Computed values

With DFT (PBE), we obtain for Sr4Fe3PtO12 (Im-3m, cubic) a calculated density of 6.35 g/cm^3, an energy above the convex hull of competing phases of 45 meV atom⁻¹, an atomisation energy per atom of 5.04 eV per atom and a density of states at the Fermi energy of 0.08 per eV per atom. With r2SCAN+rVV10, we obtain for Tl2O2F (C2/m, monoclinic) a formation enthalpy of -1.10 eV per atom. Calculations on SrPd2As2 (I4/mmm, tetragonal) with DFT (r2SCAN) yield a calculated density of 7.52 g/cm^3, an atomisation energy per atom of 3.99 eV per atom and a density of states at the Fermi energy of 0.368 per eV per atom. With DFT (r2SCAN), we obtain for CaBeF4 (Cmcm, orthorhombic) a V/N of 11.9 A^3/atom. Calculations on PbMo6Se6S2 (R-3) with DFT (r2SCAN) yield a V/N of 21.0 A^3/atom. With DFT (r2SCAN), we obtain for BaAu4Ga4 (P4/nbm, tetragonal) a V/N of 21.6 A^3/atom. Calculations on Sr2CuFeO3Se (P4/nmm, tetragonal) with DFT (r2SCAN) yield a net magnetic moment μ of 0.00 μ_B/atom. With r2SCAN+U+rVV10, we obtain for KMnO2 (P21/m, monoclinic) a V/N of 13.1 A^3/atom. With DFT (r2SCAN), we obtain for Sc4Co2Cd2In3 (P2/m, monoclinic) a calculated density of 6.44 g/cm^3, an energy above the convex hull of competing phases of 34 meV atom⁻¹, an atomisation energy per atom of 3.54 eV per atom and a density of states at the Fermi energy of 0.57 per eV per atom. Calculations on BaCo2O4 (C2) with r2SCAN+U yield a calculated density of 4.79 g/cm^3. Experiment gives PbS (Fm-3m) a cohesive energy of 574.2 kJ/mol (298.15 K, atomisation enthalpy at 298 K). Experiment gives PbS (rock salt, Fm-3m) a density of 7.6 g/cm³ (300 K). With DFT (PBE), we obtain for PbS (Pm) a calculated density of 4.15 g/cm^3, an energy above the convex hull of competing phases of 163 meV atom⁻¹ and an atomisation energy per atom of 3.39 eV per atom. With DFT (r2SCAN), we obtain for LiFe3OsO8 (Cm, monoclinic) a V/N of 11.5 A^3/atom. With DFT (r2SCAN), we obtain for U2CuP3S (P4/nmm) (remark: the crystal is unstable) an energy released on reaction with ice of 1.22 eV per molecule. Calculations on CeCo3B2 (P6/mmm, hexagonal) with DFT (PBE) yield a formation enthalpy of -0.49 eV per atom. With PBE0, we obtain for Rb3SiF7 (P4/mbm, tetragonal) a formation enthalpy of -3.20 eV per atom. With DFT (PBE), we obtain for Mn4IrPt3 (I4/mmm, tetragonal) a formation enthalpy of -0.40 eV per atom. With r2SCAN+rVV10, we obtain for Bi2HgTe4 (P-3m1, trigonal) a V/N of 34.1 A^3/atom. Calculations on NaMn2SbSe (I41md, tetragonal) with DFT (r2SCAN) yield a V/N of 25.1 A^3/atom. With r2SCAN+D4, we obtain for Si3H3OBr7·2H2O (P1, triclinic) a V/N of 21.5 A^3/atom. Calculations on Mo2CrSi6 (I4/mmm) with DFT (r2SCAN) yield an elastic shear modulus of 193.3 GPa and an E of 447 GPa. When CoO (Fm-3m) is measured, the Curie-Weiss temperature is -330 K (fcc magnetic ion lattice). With r2SCAN+U linear response, we obtain for zincblende CoO (F-43m, cubic) (transition: Néel) a mean-field T_N from linear-response exchange constants of 147 K, a θCW (linear response) of -480 K and a magnon velocity from linear response of 14.9 km s⁻¹. Calculations on MgPdBr6 (Pnn2, orthorhombic) with r2SCAN+rVV10 yield a net magnetic moment μ of 0.00 μ_B/atom. With r2SCAN+U, we obtain for MnCrO3 (Cc, monoclinic) a V/N of 10.0 A^3/atom. Calculations on NpSe3 (P21/m, monoclinic) with DFT (r2SCAN) (remark: the magnetic order is undecided) yield a maximum local magnetic moment of 3.09 Bohr magnetons, a μ_0M_s of 0.00 T, a modulus of the electron spin polarization P(EF) of 0.0 % and a FM stabilisation energy against the most favourable competing order of 0.0 meV per magnetic atom. With hybrid DFT (HSE06), we obtain for Ag3VO4 (I-42m, tetragonal) a calculated energy gap of 1.99 eV. With DFT (PBE), we obtain for TiPtSi (Pnma, orthorhombic) a V/N of 15.0 A^3/atom. With r2SCANh, we obtain for MgCd2TeO6 (R3, rhombohedral) a calculated Eg (direct) of 3.07 eV, a calculated density of 6.44 g/cm^3 and an energy above the convex hull of competing phases of 17 meV atom⁻¹. With DFT (r2SCAN), we obtain for vacancy-ordered double perovskite Rb2ZrCl6 (Fm-3m, cubic) a net magnetic moment μ of 0.00 μ_B/atom. With DFT (r2SCAN), we obtain for PbTh2O4F2 (Pmmn, orthorhombic) a V/N of 15.5 A^3/atom. Calculations on Na2LiBO3 (P21/m, monoclinic) with hybrid DFT (HSE06) yield a calculated energy gap of 5.48 eV. Calculations on K2Hg2MnS4 (C2/c, monoclinic) with DFT (r2SCAN) yield a V/N of 25.7 A^3/atom. Calculations on Sr3Pd4Pt2Zn6 (I4/mmm, tetragonal) with r2SCAN+rVV10 yield a V/N of 19.3 A^3/atom.